Simulation summary

Formula; Symmetry; System; Method; Remark; Formation energy [eV]
YScN₂; #47; neutral nitrogen vacancy (next to 2 Sc and 4 Y), 24-atom supercell, referenced to the pure elements; PBEsol; -; 3.45
CaYCu₂Ge₂; #164; neutral yttrium antisite on the copper site, 24-atom supercell, referenced to the pure elements; MACE-MPA-0 (machine-learned potential); doubtful: it relaxed to a cell whose proportions differ from the given one's by over 8%; 0.61
ordered Zr₀.₄Ti₀.₆N; #71; neutral titanium antisite on the zirconium site, 50-atom supercell, referenced to the pure elements; HSE06; doubtful: it includes the strain energy of another functional's geometry; 0.04
ordered Ga₀.₁₂₅Al₀.₈₇₅As₀.₅Sb₀.₅; #146; neutral aluminum vacancy (site 1 of 3), 32-atom supercell, referenced to the pure elements; MACE-MPA-0 (machine-learned potential); -; 1.28
Fe₅Co₃B₈; #6; neutral boron vacancy (site 6 of 8), 32-atom supercell, referenced to the pure elements; HSE06; doubtful: it includes the strain energy of another functional's geometry; 0.82
ordered In₀.₁₂₅Ga₀.₂₅Al₀.₆₂₅N; #25; neutral gallium antisite on the aluminum site (site 4 of 4), 32-atom supercell, referenced to the pure elements; AM05; doubtful: it includes the strain energy of another functional's geometry; 2.35
Co₃NiGe₈; #5; neutral cobalt antisite on the germanium site (site 1 of 4), 36-atom supercell, referenced to the pure elements; MACE-MPA-0 (machine-learned potential); -; 0.81
Ti₂GaC; #166; neutral gallium antisite on the carbon site, 28-atom supercell, referenced to the pure elements; PBEsol; -; 4.68